Computed values

LAK on r²SCAN geometries run on amorphous InGaZnO4 of low density (5.24 g/cm³), Ga atom (bonded to 4 O; 3.65 Å from the defect) at interstitial H (charge -1; as H on metal; nearest metals Zn at 1.7 Å, Zn at 1.8 Å, Zn at 2.9 Å, In at 3.0 Å and Ga at 3.6 Å) (remark: such values missed their lab check; a learned potential made the glass; usually not the lowest form at this charge; includes a lasting rearrangement of the glass) finished: NQCC C_Q for Ga-71 = 5.6 MHz